Computed values

## dehydrated amorphous SiO2 surface exposing strained silicon atoms and bearing 1.4 free OH groups per square nanometer, surface O atom (bonded to 3 Si; 3.7 Å below the adsorbate-free surface's top heavy atom) beside intact adsorbed TaCl5, adsorbate coverage of 0.69 per nm²
r2SCAN on r2SCAN+rVV10 geometries results
remark: one small patch, and a learned potential made the glass; the surface is metastable, as it has a lower form; at best metastable, as a reacted form is lower; a bond of the surface opens
initial-state Bader charge of O (no core hole): -1.67 e
Bader charge on core-ionised O, counting the hole's positive charge: -0.99 e

## bare W(110), O atom (in CO; bonded to C, and to 2 W of the surface) of the adsorbed product of the step W(CO)6 → W(CO)5* + CO*, coverage 0.88 per nm²
r2SCAN on r2SCAN+rVV10 geometries results
remark: the product may have lower forms
initial-state Bader charge of O (no core hole): -1.19 e
Bader charge on core-ionised O, counting the hole's positive charge: -0.78 e
Bader electrons gained by the adsorbate upon core-hole creation (overestimates the charge transfer): 0.89

## amorphous HfO2 with 6.7 OH per nm², O atom (bonded to H and C, and to Hf of the surface; donating an H bond to O) of intact adsorbed BuOH, coverage 0.84 per nm²
r2SCAN on r2SCAN+rVV10 geometries results
remark: one small patch, and a learned potential made the glass
initial-state Bader charge of O (no core hole): -1.27 e
Bader charge on core-ionised O, counting the hole's positive charge: -0.77 e
Bader electrons gained by the adsorbate upon core-hole creation (overestimates the charge transfer): 0.19

## hydroxylated α-Al2O3(0001), with 15.3 bridging OH per nm², surface O atom (bonded to H and 2 Al, and to Ti of the adsorbate; donating 2 H bonds to O; level with the adsorbate-free surface's top heavy atom; O-Al 1.89 to 2.00 Å, O-adsorbate Ti 2.12 Å) beside the adsorbed product of the step O-H* + TiCl4 → O-TiCl3* + HCl, coverage 0.73 per nm²
r2SCAN on r2SCAN+rVV10 geometries results
remark: the product may have lower forms
initial-state Bader charge of O (no core hole): -1.47 e
Bader charge on core-ionised O, counting the hole's positive charge: -0.92 e

## bare amorphous InGaZnO4, O atom (bonded to 2 H, and to Zn of the surface; donating an H bond to O) of intact adsorbed H2O, coverage 0.86 per nm²
r2SCAN on r2SCAN+rVV10 geometries results
remark: one small patch, and a learned potential made the glass; at best metastable, as a reacted form is lower
initial-state Bader charge of O (no core hole): -1.29 e
Bader charge on core-ionised O, counting the hole's positive charge: -0.79 e
Bader electrons gained by the adsorbate upon core-hole creation (overestimates the charge transfer): 0.24

## hydroxylated monoclinic ZrO2(-111) surface (4.5 bridging OH/nm²), surface O atom (bonded to 3 Zr, and to Hf of the adsorbate; 0.9 Å below the adsorbate-free surface's top heavy atom) beside the adsorbed product of the step O-Hf(C5H5)(NMe2)2* + H2O → O-Hf(C5H5)(NMe2)(OH)* + HNMe2 (earlier: HfCp(NMe2)3 binds at O-H and loses NMe2 as HNMe2), adsorbate coverage of 0.75 per nm²
r2SCAN on r2SCAN+rVV10 geometries results
remark: the product may have lower forms
initial-state Bader charge of O (no core hole): -1.35 e
Bader charge on core-ionised O, counting the hole's positive charge: -0.84 e

## bare CoSi2(111), ending in a Si-Co-Si trilayer, O atom (bonded to Mo, and to Si and Co of the surface; one of 2 alike) of intact adsorbed MoO2Cl2, coverage 0.91 per nm²
r2SCAN on r2SCAN+rVV10 geometries results
remark: partly dissociated, with a bond stretched by over 18%
initial-state Bader charge of O (no core hole): -1.31 e
Bader charge on core-ionised O, counting the hole's positive charge: -0.86 e
Bader electrons gained by the adsorbate upon core-hole creation (overestimates the charge transfer): 0.69

## clean Mo(110), O atom (bonded to Ru) of intact adsorbed RuO4, adsorbate coverage of 0.89 per nm²
r2SCAN on r2SCAN+rVV10 geometries results
remark: partly dissociated, with a bond stretched by over 18%; at best metastable, as a reacted form is lower; a charge-transfer final state, so the main line may lie higher
Bader charge on core-ionised O, counting the hole's positive charge: -0.52 e
Bader electrons gained by the adsorbate upon core-hole creation (overestimates the charge transfer): 0.95